Calculated properties

Compound  Functional  Remark  Result
P21/c Ba3P14(011) on I-42m Ag2BaGeS4(100)  r²SCAN+rVV10  -  work of separation (WoS) 0.51 J m⁻²; shortest interatomic distance across the interface 2.53 angstrom; interfacial dipole energy -0.11 eV
AlSiSe₃ bilayer  r²SCAN+rVV10  this method failed a lab check: work of separation  reversible work of separation per unit interface area 0.246 J m⁻²
tetragonal Ca₄P₂O (001) with a hexagonal CdS (112̄0) overlayer  r²SCAN+rVV10  -  work of separation (WoS) 0.87 J m⁻²; shortest interatomic distance across the interface 2.48 angstrom; interfacial dipole energy 1.75 eV
orthorhombic BaZnOS (010) with an orthorhombic RuAl₂ (001) overlayer  r²SCAN+rVV10  -  work of separation (WoS) 1.05 J m⁻²; shortest interatomic distance across the interface 2.43 angstrom; interfacial dipole energy 1.06 eV
rhombohedral Al₂O₃ (011̄2) with a hexagonal K₃Bi (0001) overlayer  r²SCAN+rVV10  -  work of separation (WoS) 0.42 J m⁻²; shortest interatomic distance across the interface 2.61 angstrom; interfacial dipole energy -1.52 eV
P63/mmc CuS(0001) on Cmcm Ca3VN3(010)  r²SCAN+rVV10  this method failed a lab check: work of separation  work of separation (WoS) 1.45 J m⁻²
R-3 CaSnO3(0001) on P4/nmm Bi2OS2(001)  r²SCAN+rVV10  -  work of separation (WoS) 0.41 J m⁻²; shortest interatomic distance across the interface 2.94 angstrom; interfacial dipole energy -0.78 eV
AlF₃ (101̄0) (rhombohedral trifluoride structure)–Bi (0001) interface  r²SCAN+rVV10  this method failed a lab check: a work of adhesion's change between two substrates  interfacial cleavage energy 0.15 J m⁻²; work of adhesion (limited to the metal's work of cohesion) 0.15 J m⁻²; contact angle (CA) 120 degrees
tetragonal NdSF (001) with a cubic Au (100) overlayer  r²SCAN+rVV10  this method failed a lab check: work of separation  work of separation (WoS) 0.95 J m⁻²
Sr-terminated SrHfO₃ (010) (orthorhombic perovskite structure)–Mo (110) interface  r²SCAN+rVV10  this method failed a lab check: a work of adhesion's change between two substrates  interfacial cleavage energy 1.12 J m⁻²; work of adhesion (limited to the metal's work of cohesion) 1.12 J m⁻²; contact angle (CA) 132 degrees
cubic CsPbCl₃ (110) with a cubic MgAl₂O₄ (110) overlayer  r²SCAN+rVV10  -  work of separation (WoS) 0.75 J m⁻²; shortest interatomic distance across the interface 2.38 angstrom; interfacial dipole energy 0.05 eV
tetragonal ZnAl₂Se₄ (100) with an orthorhombic SrBi₂Ta₂O₉ (100) overlayer  r²SCAN+rVV10  -  work of separation (WoS) 1.08 J m⁻²; shortest interatomic distance across the interface 1.81 angstrom; interfacial dipole energy -0.92 eV